First-principles data

gaseous HfCl2(NH2)⁻, singlet, anion of: amidodichlorohafnium | ωB97X-D3(BJ) | q_Hirshfeld(Hf): 0.01 e | Hirshfeld atomic charge of each Cl: -0.36 e | stockholder (Hirshfeld) charge on the amido ligand: -0.29 e
surface-bound SiH3Cl on silicon-terminated NbSi2(10-12) | optB88-vdW//rev-vdW-DF2 (remark: the same calculation in rev-vdW-DF2 missed its lab check; some starts fell apart, so it may be short-lived) | chemisorption or physisorption energy (negative if bound): -0.84 eV | ΔE_f (vs. SiH4(g), HCl(g), H2(g)): -1.63 eV
adsorbed copper cluster of 6 atoms on clean ZrN(100), adsorption only, no surface reaction | PBEsol (remark: the same calculation in r2SCAN+rVV10 missed its lab check; the flat form isn't level) | energy of the heaped or upright form less the flat-lying form: -0.40 eV
free-standing α-Ga2O3 in the corundum structure (R-3c, (11-20) slab, thickness = 5 cation layers), hkl relative to a 5.0 Å × 5.0 Å × 13.4 Å cell, unpassivated | r2SCAN+rVV10 (remark: not checked against measurements) | surface energy γ (mean of both faces): 1.90 J/m^2 | energy relative to the bulk β (C2/m) phase: 457.8 meV per cation | energy of the crystal that it was cut from relative to the bulk β (C2/m) phase: -1.3 meV per cation | magnitude of the vacuum-level offset between the two faces: 0.01 eV
SiO2(101) (α-cristobalite, single SiOH: 4.9 nm⁻²), surface O atom (bonded to Si, and to Hf of the adsorbate; 0.3 Å below the adsorbate-free surface's top heavy atom) beside the adsorbed product of the step O-Hf(NEtMe)3* + H → O-Hf(NEtMe)2* + HNEtMe (earlier: Hf(NEtMe)4 binds at O-H and loses NEtMe as HNEtMe), at a coverage of 0.61/nm² | HSE06 ΔSCF on r2SCAN+rVV10 geometries (remark: its lab check passed, but had no case like this; the product may have lower forms) | O 1s core-electron binding energy (CEBE) from the adsorbate-free substrate's vacuum level on a scale anchored to one measured line: 536.24 eV | O 1s CLS relative to the substrate component: -1.71 eV
gaseous GaCl2(NEtMe), name: dichloro(ethylmethylamido)gallium | r2SCAN-D4//ωB97X-D3(BJ) (remark: not checked against measurements) | adiabatic ionization energy: 8.04 eV | AEA: 1.32 eV | VDE of the anion: 2.29 eV
the aqueous cleavage of the Ge-O bond of GeF3-OSiH3 (a cluster model of SiGe's oxide) by HF2⁻, 3 further explicit waters, etchant at 1 mol/L, associative path | B3LYP-D4/C-PCM (remark: this method missed its lab check) | free energy difference at 25 °C between the two points that fix the ωB97M-V barrier (upper minus lower): 52.0 kJ/mol
amorphous gallium zinc oxide (Ga:Zn = 2:1 in atomic ratio) with interstitial hydrogen, H sitting 1.54 Å from the Ga it is bonded to, first O neighbour of H at 2.46 Å, defect in the -1 charge state | r2SCAN (remark: a learned potential made the glass; this method's wavenumbers just missed their lab check) | highest hydrogen mode frequency, harmonic: 2024 cm-1 | Bader atomic charge of H: -0.39 e
amorphous In-Ga-Zn-O (In:Ga:Zn = 2:1:3), O atom (bonded to 2 In, 1 Ga and 2 Zn; to 1 In, 1 Ga and 2 Zn without the defect; 3.50 Å from the defect) at an O vacancy holding one H (charge -1; as H on metal; the missing O was bonded to 1 In, 1 Ga and 2 Zn; nearest metals In at 1.9 Å, Ga at 1.9 Å, Zn at 2.4 Å, Zn at 2.4 Å and Zn at 3.4 Å) | LAK on r2SCAN geometries (remark: such values missed their lab check; a learned potential made the glass; it may ionize in a larger cell; metals trap two of the electrons, and in HSE06 such forms are almost never as stable as charge +1) | C_Q (e²qQ/h) of ¹⁷O: -3.20 MHz
antiparallel HfSe2/GaSe heterobilayer with AbbA BaC stacking (HfSe2 on top), stacking written from the bottom layer up, anion sites capitalized, lattice mismatch fully accommodated by strain | optB86b-vdW (remark: not checked against measurements; sensitive to the choice of valence shells) | vertical distance between the nearest atomic planes of adjacent layers: 3.219 angstrom
Li2PtIn in F-43m, (001) top surface, current in that plane and perpendicular to [110], single crystal with fully diffuse surfaces | r2SCAN + a Boltzmann size-effect model (remark: not checked against measurements; its bulk resistivity comes from a calculation that missed its lab check) | 295 K resistivity of a square nanowire, 5 nm × 5 nm cross-section: 27.2 uOhm cm | 295 K resistivity of a square nanowire, 10 nm × 10 nm cross-section: 17.8 uOhm cm | 295 K resistivity of a square nanowire, 20 nm × 20 nm cross-section: 13.1 uOhm cm
single Ni atom inserted into an amorphous SiN:H network with 20 at.% H, average of the lowest-energy sites of the cells | r2SCAN+rVV10 on r2SCAN geometries (remark: not checked against measurements; the glass is a bond-switching model; the guest binds to a flaw of the glass in some cells; charge or spin leaves the guest in some cells; inside a band) | (3+/2+) triple donor level above the valence band: -0.64 eV
gas-phase dissociative ionization e⁻ + AlCl3(py) → AlCl3⁺ + pyridine + 2 e⁻, py: pyridine | r2SCAN-D4//ωB97X-D3(BJ) (remark: not checked against measurements) | 0 K thermochemical threshold energy: 12.89 eV
reaction TiI* → Ti* + I* on Si/Ti-terminated C54-TiSi2(131) (axes a < b < c) | optB88-vdW//rev-vdW-DF2 (remark: this method puts whole depositions too far uphill) | ΔE of reaction with adsorbates at infinite separation: 0.67 eV
wurtzite GaN in P63mc, As on N's site next to a vacancy of Ga, net spin 1 μB at charge -2 and 0 μB at charge -3 | HSE06 (remark: such values missed their lab check) | reorganisation energy λ for q = -2, starting at the q = -3 equilibrium geometry: 0.49 eV | HR factor, q = -2, starting at the q = -3 geometry: 13 | effective mode energy in charge state -2, one-dimensional -2/-3 configuration coordinate: 31 meV | reorganisation energy λ for q = -3, starting at the q = -2 equilibrium geometry: 0.50 eV | HR factor, q = -3, starting at the q = -2 geometry: 14 | effective mode energy in charge state -3, one-dimensional -2/-3 configuration coordinate: 30 meV
LaAlO3 in non-crystalline form, reaction La-O + HF → La-F + H-O of one molecule with one La-O bond, at one 2.22 Å bond picked for a low product, with the attacked La bonded to 6 O, and the leaving O to 3 La at angles of 118° and 127° to the bond, in the product | r2SCAN+rVV10 (remark: a learned potential made the glass; other bonds change too; the molecule falls apart with no barrier; the attacked bond doesn't fully break) | Bader charge on La at the site of attack: 2.24 e | net Bader charge on the departing O: -1.36 e | net atomic charge of the molecule's F from Bader analysis: -0.82 e | net Bader charge on the transferring H: 0.62 e
the gas-phase ion-pair formation e⁻ + Ta(NtBu)Cl3 → TaCl3⁻ + NtBu⁺ (rearranged) + e⁻ | ωB97M-V//ωB97X-D3(BJ) (remark: not checked against measurements; the double hybrid and the other functionals disagree; a ground state's spin is unsure) | 0 K thermochemical threshold energy: 10.78 eV
HfO2 in Pca21, vacancy of Hf, charge -3, spin 1/2, about C1 symmetry | DD-PBE0 on HSE06 geometries (remark: this charge is never the stable one; the electron may be partly the host's own) | net unpaired spin on all hafnium atoms combined: -0.02 electrons | net unpaired spin on all oxygen atoms combined: 1.02 electrons
ZrO2 in the polar orthorhombic Pca2_1 structure with La replacing 6.25% and Ce replacing 3.12% of the cations, charge-balanced by vacancies on 1.56% of the O sites, σ = 0, single SQS configuration, Zr29La2CeO63 | r2SCAN (remark: not checked against measurements) | theoretical band-gap energy (counting any defect levels): 2.31 eV
one In atom on free-standing monolayer h-BN with a single B vacancy, at 2% biaxial tension, at the transition state for passing through | r2SCAN+rVV10 | vertical distance from the sheet midplane: 0.05 angstrom | QTAIM charge of In: 1.61 e | Hirshfeld spin moment of In: 0.00 Bohr magnetons | M_tot: 0 Bohr magnetons | minimum In–N separation: 1.92 angstrom | structural deformation energy of the sheet: 1.28 eV
4H-carborundum, native C interstitial (C_i), 4H polytype, charge -1, spin 1/2, about Cs symmetry, nucleus: C with 4 Si at 1.86 to 1.89 Å, 2.79 Å from the atom with the most spin, mean of 2 alike | DD-PBE0 on HSE06 geometries | ¹³C isotropic hyperfine parameter a_iso: 15.8 MHz | ¹³C anisotropic hyperfine parameter b (A∥ = a + 2b): 2.50 MHz | Voronoi spin population of the atom: 0.024 electrons
clean Si(001)-2×1, strained by +3.0% in its plane, reaction Si2H6(g) → SiH3* + SiH3* (dissociative adsorption; the two halves go to facing atoms of two dimer rows) at whichever two nearby dimer atoms give the lowest path (bare Si and bare Si), 2.51 nm² cell | transition-state theory on r2SCAN+rVV10 (remark: this method missed its lab check on barriers; a bare dimer is flat rather than buckled in some state; a barrierless path may exist; a spin crossing wasn't calculated; on this stretched face a flat dimer may be lower) | log10 of the rate constant in s⁻¹ from the adsorbed state at 800 °C: 10.5 | log10 of the rate constant in s⁻¹ from the adsorbed state at 1000 °C: 10.9
gas-phase dissociation Y(MeCp) → Y + MeCp | B2GP-PLYP-D3(BJ)//ωB97X-D3(BJ) (remark: not checked against measurements; a ground state's spin is unsure; an atom's spin-orbit lowering may be too small) | 0 K bond dissociation energy: 4.15 eV
cyclo-C(CH2CH3)CH2CH2CHCHCH adsorption structure on Mo(111) | optB88-vdW//rev-vdW-DF2 (remark: the same calculation in rev-vdW-DF2 missed its lab check on binding energies) | adsorption free energy in the harmonic approximation at 200 °C and 10 Pa: -1.12 eV | adsorption free energy in the harmonic approximation at 300 °C and 10 Pa: -0.82 eV | adsorption free energy in the harmonic approximation at 400 °C and 10 Pa: -0.53 eV
amorphous In-Ga oxide (In:Ga = 3:1), O atom (of a hydroxyl; neighbours In at 2.18 Å (which has 6 O), In at 2.23 Å (6 O), In at 2.30 Å (5 O); H at 0.994 Å; 0.99 Å from the defect) at interstitial H (charge -1; as a hydroxyl; nearest metals In at 2.7 Å, In at 2.7 Å, In at 2.7 Å, In at 2.8 Å and In at 2.9 Å) | LAK on r2SCAN geometries (remark: such values missed their lab check; a learned potential made the glass; it may ionize in a larger cell; metals trap two of the electrons, and in HSE06 such forms are almost never as stable as charge +1) | C_Q (e²qQ/h) of ¹⁷O: -4.50 MHz | quadrupole asymmetry parameter η: 0.28
neutral Rh atom interacting with a neutral Pt atom in vacuum, lowest electronic state obtained, classical binary collision, repulsive part of the potential only, energy in the centre-of-mass frame | scalar-relativistic LDA (remark: not checked against measurements) | elastic momentum-transfer cross section Q_m at 100 eV: 5.01 Å² | elastic momentum-transfer cross section Q_m at 300 eV: 3.38 Å² | elastic momentum-transfer cross section Q_m at 1000 eV: 2.02 Å² | elastic momentum-transfer cross section Q_m at 3000 eV: 1.15 Å²
Cu(111) (clean surface), reaction C4H10O3P* + H2 → BuPO3H2 + H* at a full inhibitor layer of butylphosphonic acid (bound by BuPO3H2 → PC4H10O3* + ½ H2; 5.4 per nm²), in-plane cell area 1.48 nm², pressure of the gas 10 Pa | transition-state theory on r2SCAN+rVV10 (remark: this method missed its lab check on layers' densities and losses) | k_B T² d ln k_des/dT for the gaseous product at 250 °C: 1.87 eV | log10 of the prefactor of desorption of the gaseous product in s⁻¹ at 250 °C: 21.3 | log10 k_des (k_des in s⁻¹) for the gaseous product at 250 °C: 3.2
hydrogenated amorphous silicon carbide (SiC:H) with 42% H (modelled as Si40C44H60), reaction Si-CH3 + H2O → Si-OH + CH4 of one molecule with one Si-CH3 bond, at one 1.88 Å bond picked as typical, with the attacked Si bonded to 1 H and 3 C, and the leaving C to 3 H and 1 Si at angles of 109°, 111° and 115° to the bond, at the transition state | r2SCAN+rVV10 (remark: the glass is a bond-switching model) | Bader charge on Si at the site of attack: 2.74 e | net Bader charge on the departing C: -0.61 e | net atomic charge of the molecule's O from Bader analysis: -1.35 e | net Bader charge on the transferring H: 0.54 e
step from cyclo[C(CC)CHCHCCHCH]* and O* (initial state) to cyclo[C(CC)CCHCCHCH]* and OH* (final state) on the Ru(10-11) facet | rev-vdW-DF2 (remark: not checked against measurements) | ΔE of reaction with adsorbates at infinite separation: 0.70 eV
reaction CNH* → NH* + C* on Sc/Si-terminated ScSi(010) (axes c < a < b) | rev-vdW-DF2 (remark: not checked against measurements; the program warned about an electronic state) | ΔE of reaction with adsorbates at infinite separation: 0.36 eV
Al-terminated D022 Al3Ti(001) with a flat, clean surface, primitive surface cell | r2SCAN | top interlayer relaxation Δd_12 (negative = contraction): -4.5 %
B-doped SiGe (F-43m, 6.25% of Si sites substituted, 1.5×10²¹ cm⁻³), ordered alloy, neutral dopants in a periodic supercell, undoped r2SCAN lattice parameters, without SOC | TASK on r2SCAN geometries (remark: not checked against measurements) | height of the valence-band maximum (VBM) above the Fermi energy: 0.503 eV | energy difference between the conduction band edge and the Fermi level (E_c − E_F): 1.578 eV